* Lu3TeS2Br3 (space group P21/m): HSE06 hybrid DFT calculated band gap 2.23 eV
* α-barium aluminum pentafluoride: an optimally tuned hybrid with spin-orbit coupling calculated band gap 13.35 eV
* Mo3LiN2S4 (space group Cm): r²SCAN+rVV10 calculated band gap 0.00 eV
* KGaO2 (space group P212121): HSE06 hybrid DFT calculated band gap 4.92 eV
* lutetium tribromide (space group R-3): HSE06 hybrid DFT calculated band gap 5.35 eV
* aluminium arsenite (space group P-31c): HSE06 hybrid DFT calculated band gap 5.03 eV
* Zr2FeCoSb2 (space group P-4m2): r2SCAN meta-GGA calculated band gap 0.00 eV
* BaSnB2O6 (space group R-3c): HSE06 hybrid DFT calculated band gap 5.72 eV
* Fe2MnS4 (space group R3m): r2SCAN meta-GGA calculated band gap 0.00 eV
* Ti2Co3Na4O10 (space group P-1): r²SCAN+U calculated band gap 2.10 eV
* Pa2RbCsS6 (space group Fm-3m): HSE06 hybrid DFT calculated band gap 2.11 eV
* KSr3GeCl3 (space group I4132): HSEsol calculated band gap 0.68 eV